When an O atom (bonded to 1 In and 4 Zn; 3.29 Å from the defect) at an O vacancy (charge +2; the missing O was bonded to 4 Zn; nearest metals Zn at 1.8 Å, Zn at 1.9 Å, Zn at 2.0 Å, Zn at 2.1 Å and Zn at 3.0 Å) in a-InZnO (In:Zn = 1:3) is calculated with LAK on r²SCAN geometries (remark: such values missed their lab check; a learned potential made the glass), the ¹⁷O quadrupole coupling constant (C_Q) is 1.77 MHz.
We ran r²SCAN on an O atom (bonded to 4 Zn; 3.81 Å from the defect) at an O vacancy (charge +2; the missing O was bonded to 1 Ga and 3 Zn; nearest metals Zn at 1.8 Å, Zn at 2.1 Å, Zn at 2.3 Å, Ga at 2.5 Å and Zn at 3.2 Å) in a-GaZnO (Ga:Zn = 1:5) (remark: such values missed their lab check; a learned potential made the glass) and found that its ¹⁷O quadrupole coupling constant (C_Q) is 3.14 MHz and its quadrupolar asymmetry parameter η$_{Q}$ is 0.19.
We ran HSE06 on r²SCAN geometries on an O atom (bonded to 1 In, 1 Ga and 1 Zn; 3.40 Å from the defect) at interstitial H (charge +1; as a hydroxyl; nearest metals In at 2.6 Å, Ga at 2.6 Å, In at 2.7 Å, In at 3.1 Å and In at 3.2 Å) in amorphous In-Ga-Zn oxide (In:Ga:Zn = 2:1:3) (remark: such values missed their lab check; a learned potential made the glass; includes a lasting rearrangement of the glass) and found that its ¹⁷O quadrupole coupling constant (C_Q) is 5.43 MHz.
When an O atom (bonded to 3 In and 1 Zn; 2.91 Å from the defect) at an O vacancy holding two H (charge 0; as two H on metals; the missing O was bonded to 4 In; nearest metals In at 1.7 Å, In at 2.4 Å, In at 2.4 Å, In at 2.8 Å and Zn at 3.7 Å) in a-InZnO (In:Zn = 2:1) is calculated with LAK on r²SCAN geometries (remark: such values missed their lab check; a learned potential made the glass; includes a lasting rearrangement of the glass), the ¹⁷O quadrupole coupling constant (C_Q) is 2.74 MHz.
We ran HSE06 on r²SCAN geometries on an O atom (bonded to 2 In and 2 Zn; 3.44 Å from the defect) at an O vacancy holding one H (charge +1; as H on metal; the missing O was bonded to 2 In and 2 Zn; nearest metals Zn at 1.9 Å, In at 2.2 Å, In at 2.3 Å, Zn at 2.7 Å and In at 3.8 Å) in a-InZnO (In:Zn = 5:1) (remark: such values missed their lab check; a learned potential made the glass) and found that its ¹⁷O quadrupole coupling constant (C_Q) is 2.85 MHz.
When an O atom (bonded to 3 Ga; 3.06 Å from the defect) at an O vacancy holding one H (charge -1; as H on metal; the missing O was bonded to 3 Ga; nearest metals Ga at 1.7 Å, Ga at 1.7 Å, Ga at 1.7 Å, Ga at 3.5 Å and Ga at 3.7 Å) in amorphous In-Ga-Zn oxide (In:Ga:Zn = 1:4:1) is calculated with r²SCAN (remark: such values missed their lab check; a learned potential made the glass; metals trap two of the electrons, and in HSE06 such forms are almost never as stable as charge +1; the sign means little, as η is near 1), the ¹⁷O quadrupole coupling constant (C_Q) is -4.96 MHz and the quadrupolar asymmetry parameter η$_{Q}$ is 0.99.
When an O atom (bonded to 1 Ga and 2 Zn; 3.04 Å from the defect) at an O vacancy holding one H (charge -1; as H on metal; the missing O was bonded to 1 In and 2 Zn; nearest metals Zn at 1.6 Å, Zn at 1.8 Å, In at 1.8 Å, Zn at 2.8 Å and In at 2.9 Å) in amorphous In-Ga-Zn-O (In:Ga:Zn = 1:1:4) is calculated with LAK on r²SCAN geometries (remark: such values missed their lab check; a learned potential made the glass; metals trap two of the electrons, and in HSE06 such forms are almost never as stable as charge +1), the ¹⁷O quadrupole coupling constant (C_Q) is 4.42 MHz.
When an O atom (bonded to 2 In and 2 Ga at 1.88 to 2.61 Å) in amorphous In-Ga oxide (In:Ga = 1:2) (defect-free, quenched sample 7) is calculated with LAK on r²SCAN geometries (remark: such values missed their lab check; a learned potential made the glass), the ¹⁷O quadrupole coupling constant (C_Q) is 3.79 MHz.
We ran HSE06 on r²SCAN geometries on an O atom (bonded to 4 In; 2.96 Å from the defect) at an O vacancy holding two H (charge +2; as one H on metal and a hydroxyl; the missing O was bonded to 1 In and 2 Ga; nearest metals Ga at 2.0 Å, Ga at 2.1 Å, In at 2.4 Å, In at 3.0 Å and Ga at 3.7 Å) in a-InGaO (In:Ga = 2:1) (remark: such values missed their lab check; a learned potential made the glass) and found that its ¹⁷O quadrupole coupling constant (C_Q) is 2.16 MHz.
When an O atom (bonded to 1 In, 1 Ga and 1 Zn at 1.89 to 2.09 Å) in amorphous In-Ga-Zn-O (In:Ga:Zn = 3:2:1) (sample 5, generated by quenching, no defect introduced) is calculated with LAK on r²SCAN geometries (remark: such values missed their lab check; a learned potential made the glass), the ¹⁷O quadrupole coupling constant (C_Q) is 5.13 MHz.
When an O atom (bonded to 2 Ga and 1 Zn; 2.46 Å from the defect) at interstitial H (charge -1; as H on metal; nearest metals Zn at 1.6 Å, Ga at 1.8 Å, Zn at 2.4 Å, Ga at 3.0 Å and Zn at 3.1 Å) in a-GaZnO (Ga:Zn = 1:1) is calculated with LAK on r²SCAN geometries (remark: such values missed their lab check; a learned potential made the glass; usually not the lowest form at this charge), the ¹⁷O quadrupole coupling constant (C_Q) is 5.00 MHz.
We ran HSE06 on r²SCAN geometries on an O atom (neighbours Ga at 1.90 Å (which has 4 O), In at 2.08 Å (5 O), In at 2.19 Å (6 O); 2.47 Å from the defect) at interstitial H (charge -1; as H on metal; nearest metals Zn at 1.6 Å, Ga at 1.8 Å, In at 3.1 Å, In at 3.3 Å and In at 3.3 Å) in amorphous In-Ga-Zn-O (In:Ga:Zn = 3:1:1) (remark: such values missed their lab check; a learned potential made the glass; usually not the lowest form at this charge) and found that its ¹⁷O quadrupole coupling constant (C_Q) is 5.23 MHz and its quadrupolar asymmetry parameter η$_{Q}$ is 0.51.
We ran LAK on r²SCAN geometries on an O atom (bonded to 3 In and 1 Ga at 1.98 to 2.28 Å) in amorphous In-Ga-Zn oxide (In:Ga:Zn = 2:3:1) (defect-free, quenched sample 8) (remark: such values missed their lab check; a learned potential made the glass) and found that its ¹⁷O quadrupole coupling constant (C_Q) is -2.47 MHz.
We ran r²SCAN on an O atom (bonded to 4 In; 2.61 Å from the defect) at interstitial H (charge +1; as a hydroxyl; nearest metals Zn at 2.2 Å, Zn at 2.5 Å, In at 2.6 Å, In at 2.6 Å and In at 2.8 Å) in amorphous In-Zn oxide (In:Zn = 1:2) (remark: such values missed their lab check; a learned potential made the glass) and found that its ¹⁷O quadrupole coupling constant (C_Q) is 1.41 MHz and its quadrupolar asymmetry parameter η$_{Q}$ is 0.29.
When an O atom (bonded to 1 In, 1 Ga and 1 Zn; 3.26 Å from the defect) at interstitial H (charge -1; as H on metal; nearest metals Zn at 1.6 Å, Zn at 1.8 Å, Zn at 2.9 Å, In at 3.3 Å and Ga at 3.5 Å) in amorphous In-Ga-Zn oxide (In:Ga:Zn = 1:2:1) is calculated with r²SCAN (remark: such values missed their lab check; a learned potential made the glass; usually not the lowest form at this charge; includes a lasting rearrangement of the glass), the ¹⁷O quadrupole coupling constant (C_Q) is 4.20 MHz and the quadrupolar asymmetry parameter η$_{Q}$ is 0.31.
When an O atom (bonded to 1 In, 1 Ga and 1 Zn; 2.77 Å from the defect) at interstitial H (charge -1; as a hydroxyl; nearest metals In at 2.7 Å, Zn at 2.7 Å, Zn at 2.7 Å, Ga at 2.9 Å and Zn at 3.0 Å) in amorphous In-Ga-Zn-O (In:Ga:Zn = 2:1:2) is calculated with r²SCAN (remark: such values missed their lab check; a learned potential made the glass; metals trap two of the electrons, and in HSE06 such forms are almost never as stable as charge +1; includes a lasting rearrangement of the glass), the ¹⁷O quadrupole coupling constant (C_Q) is 4.87 MHz and the quadrupolar asymmetry parameter η$_{Q}$ is 0.57.